Simulation summary

MACE-MPA-0 (machine-learned potential) gives Ag₂CdGeSeTe₃ in #8 a G_H of 10.99 GPa, an E_Hill of 29.89 GPa, a Voigt-Reuss-Hill Poisson ratio ν_VRH of 0.359, a speed of sound (longitudinal, polycrystalline) of 2.986 km/s, a transverse acoustic velocity v_T in polycrystalline form of 1.399 km/s and a Debye temperature derived from elastic moduli of 147.9 K.

MACE-MPA-0 (machine-learned potential) predicts that YZrP₂ (yttrium zirconium phosphide) in #123 has a G_H of 76.89 GPa, an E_Hill of 187.2 GPa, a C11 of 203.0 GPa, a C12 of 99.57 GPa, a C13 of 28.26 GPa and a C33 of 274.1 GPa.

MACE-MPA-0 (machine-learned potential) predicts that Na3ClBr2 in P-3m1 has a G_H of 12.54 GPa, an E_Hill of 31.19 GPa, a C11 of 36.21 GPa, a C12 of 11.67 GPa, a C13 of 12.95 GPa and a C33 of 34.74 GPa.

MACE-MPA-0 (machine-learned potential) predicts that the Ba-Zn-Ni compound BaZn₂Ni in #166 has a G_H of 20.28 GPa, an E_Hill of 53.14 GPa, a C11 of 103.3 GPa, a C12 of 38.23 GPa, a C13 of 18.99 GPa and a C33 of 72.45 GPa.

MACE-MPA-0 (machine-learned potential) gives SrH₂CdO₂Cl₂ in #156 a G_H of 10.27 GPa, an E_Hill of 27.65 GPa, a C11 of 64.42 GPa, a C12 of 33.06 GPa, a C13 of 18.23 GPa and a C33 of 30.24 GPa.

rigid-ion Morse (force field) predicts that Ca3SrO4 in Cmmm has a G_H of 58.02 GPa, an E_Hill of 147.2 GPa, a Voigt-Reuss-Hill Poisson ratio ν_VRH of 0.268, a speed of sound (longitudinal, polycrystalline) of 6.841 km/s, a transverse acoustic velocity v_T in polycrystalline form of 3.849 km/s and a Debye temperature derived from elastic moduli of 524.0 K.

PET-OMat-S (machine-learned potential) predicts that Ni4ZnAl3 in P4/mmm has a G_H of 59.06 GPa, an E_Hill of 157.2 GPa, a C11 of 185.6 GPa, a C12 of 140.3 GPa, a C13 of 141.0 GPa and a C33 of 178.9 GPa.

PET-OMAD-S (machine-learned potential) gives Zn2SeTe in Pmn21 a G_H of 25.01 GPa, an E_Hill of 65.07 GPa, a Voigt-Reuss-Hill Poisson ratio ν_VRH of 0.301, a speed of sound (longitudinal, polycrystalline) of 3.965 km/s, a transverse acoustic velocity v_T in polycrystalline form of 2.116 km/s and a Debye temperature derived from elastic moduli of 240.5 K.

PET-OMat-S (machine-learned potential) gives half-Heusler ZrPtPb a G_H of 56.43 GPa, an E_Hill of 146.2 GPa, a C11 of 183.6 GPa, a C12 of 86.58 GPa, a C44 of 62.41 GPa and a Voigt-Reuss-Hill Poisson ratio ν_VRH of 0.295.

PET-OMat-S (machine-learned potential) predicts that CsRb₃Tl₂Ag₂Te₄ in #6 has a G_H of 5.98 GPa, an E_Hill of 15.87 GPa, a Voigt-Reuss-Hill Poisson ratio ν_VRH of 0.326, a speed of sound (longitudinal, polycrystalline) of 2.116 km/s, a transverse acoustic velocity v_T in polycrystalline form of 1.075 km/s and a Debye temperature derived from elastic moduli of 104.3 K.

GGA-PBEsol predicts that TiPdSi (titanium palladium silicide) in #62 has a G_H of 95.23 GPa, an E_Hill of 243.3 GPa, a Voigt-Reuss-Hill Poisson ratio ν_VRH of 0.278, a speed of sound (longitudinal, polycrystalline) of 6.655 km/s, a transverse acoustic velocity v_T in polycrystalline form of 3.692 km/s and a Debye temperature derived from elastic moduli of 502.7 K.

PET-MAD-S 1.6+D3(BJ) (machine-learned potential) predicts that Cs2Rb2AuI3 in Cmmm has a G_H of 5.52 GPa, an E_Hill of 14.05 GPa, a highest phonon frequency at q = 0 for the cell used in the calculation of 87.08 cm^-1, a Voigt-Reuss-Hill Poisson ratio ν_VRH of 0.273, a speed of sound (longitudinal, polycrystalline) of 2.057 km/s and a transverse acoustic velocity v_T in polycrystalline form of 1.149 km/s.

GGA-PBEsol predicts that Pb2Cd2SeSTe2 in Pm has a G_H of 20.10 GPa, an E_Hill of 53.47 GPa, a Voigt-Reuss-Hill Poisson ratio ν_VRH of 0.330, a speed of sound (longitudinal, polycrystalline) of 3.199 km/s, a transverse acoustic velocity v_T in polycrystalline form of 1.612 km/s and a Debye temperature derived from elastic moduli of 179.4 K.

MACE-MPA-0+D3(BJ) (machine-learned potential) predicts that MgAsSe₃ in #148 has a G_H of 14.56 GPa, an E_Hill of 37.03 GPa, a C11 of 71.55 GPa, a C12 of 21.84 GPa, a C13 of 10.91 GPa and a C33 of 33.44 GPa.

GGA-PBEsol gives Sc₂InYN₄ (scandium indium yttrium nitride) in #65 a G_H of 119.0 GPa, an E_Hill of 295.7 GPa, a Voigt-Reuss-Hill Poisson ratio ν_VRH of 0.242, a speed of sound (longitudinal, polycrystalline) of 7.718 km/s and a transverse acoustic velocity v_T in polycrystalline form of 4.503 km/s.

SevenNet-0 (machine-learned potential) predicts that KCO₃ in #167 has a G_H of 6.28 GPa, an E_Hill of 16.88 GPa, a C11 of 32.76 GPa, a C12 of 15.36 GPa, a C13 of 14.82 GPa and a C33 of 17.25 GPa.